1. GdRhIn4 (space group Pmma): PBE+U net magnetic moment μ 0.00 μB per atom
2. ordered Mg0.2Zn0.8O (space group R3m), +4.5% biaxial strain in the (0001) plane: LDA reciprocal of the direction-averaged inverse hole effective mass 0.477 m0
3. LiCu2 (space group P-3m1): PBE+D3 calculated band gap 0.00 eV
4. NbWMo (space group I4mm): PBEsol atomic volume 16.1 A^3/atom
5. Ga4NPAs2 (space group Pmm2): SevenNet-0 (machine-learned potential) (remark: doubtful: it includes the strain energy of another functional's geometry) ΔH_f 0.17 eV atom⁻¹
6. ordered TiSi0.625Ge0.375 (space group C2/m): PBE smallest first-neighbour distance of titanium 2.599 Å, largest Ti–ligand distance in the first coordination shell 3.065 Å
7. ScHgGe (space group F-43m): PET-MAD-S 1.6 (machine-learned potential) (remark: doubtful: the cell is unstable against strain in DFT) C11 66.69 GPa, C12 91.96 GPa, C44 16.27 GPa
8. HfSiO4 (space group Fmmm), -1.2% biaxial strain in the (100) plane: LDA CBM effective mass 1.05 m0
9. TlInClBr (space group P4mm): PBEsol calculated band gap 1.16 eV
10. NbWMo2 (space group Fm-3m): PBE (remark: doubtful: it includes the strain energy of another functional's geometry) ΔH_f -0.10 eV atom⁻¹
11. Mg2FeGaO5 (space group Ima2): PBE+U largest atomic spin magnetic moment 4.230 μ_B
12. MgCd5S6 (space group P3m1): PBE calculated lowest direct bandgap 1.397 eV